Calculations on monoclinic Lu₂HfSe₅ (lutetium hafnium selenide) [C2/m, #12] (temperature: 300) with Boltzmann equation in PET-MAD, on a structure that the potential relaxed and DFT didn't yield a share of the lattice thermal conductivity that is tunnelling between modes at 300 K by the Boltzmann equation in a learned potential of 3.00 %, a share of the heat-carrying phonons' scattering that is by four-phonon collisions at 300 K by the Boltzmann equation in a learned potential of 9.0 %, a free path beyond which half of the heat is carried at 300 K by the Boltzmann equation in a learned potential of 59.8 nm, a lattice thermal conductivity along a at 300 K by the Boltzmann equation in a learned potential of 1.53 W/(m K), a lattice thermal conductivity along b at 300 K by the Boltzmann equation in a learned potential of 4.77 W/(m K) and a lattice thermal conductivity along c at 300 K by the Boltzmann equation in a learned potential of 3.06 W/(m K).

With r2SCAN meta-GGA, we obtain for trigonal Cd₃Te₂S [P31m, #157] an energy of formation of -0.62 eV per atom.

With perturbation theory (r2SCAN), we obtain for hexagonal CdTe (temperature: 900, bands: hse06, carriers: electrons, doping: 19) an electronic permittivity, as AMSET was given it of 7.3.

With r2SCAN meta-GGA, we obtain for rhombohedral ScMoC₂ (scandium molybdenum carbide) [R3̄m, #166] a shear modulus of 183 GPa and a Young's modulus of 445 GPa.

Calculations on triclinic (CO₂)(BF₃)₂ [P1̄, #2] with the Bethe-Salpeter equation for an X-ray absorption spectrum (on r2SCAN's bands) yield a cross-section at the first peak of the O K edge by the Bethe-Salpeter equation of 5.96 Mb.

With r2SCAN+rVV10, we obtain for the (211) surface plane of B3 MgTe a surface energy of 0.63 J/m².

Calculations on Na2ThAs2 [P-3m1] with r2SCAN+rVV10 yield a shear modulus of 30 GPa and a Young's modulus of 75 GPa.

Calculations on tetragonal Y₂Bi₄O₈Te [P4/mmm, #123] with r2SCAN meta-GGA yield a density of 7.25 g/cm³, an energy above competing phases of -4 meV/atom and a cohesive energy of 4.89 eV/atom.

Calculations on orthorhombic RuO(OH) [Pmn2₁, #31] (double counting: following, bands: r2scan, kelvin: 600) with r2SCAN+DMFT at 600 K, paramagnetic, with an assumed rate for phonons yield a resistivity at 600 K by DMFT of 260 μΩ cm.

Calculations on monoclinic Ba₄PdAs₂ (barium palladium arsenide) [Cc, #9] with strained cells' stresses (r2SCAN+rVV10) yield a longitudinal modulus, as AMSET was given it of 56 GPa.

Calculations on orthorhombic MoTeSe [Pnma, #62] with r2SCAN+rVV10 yield a volume of 23.9 Å³ per atom.

Calculations on trigonal In₆AsP₅ [P31m, #157] with G₀W₀@r2SCAN (with r2SCAN's spin-orbit coupling added) yield a calculated least direct gap by G0W0 with spin-orbit coupling of 1.28 eV and a calculated excess of the least direct gap over the band gap by G0W0 with spin-orbit coupling of 0.00 eV.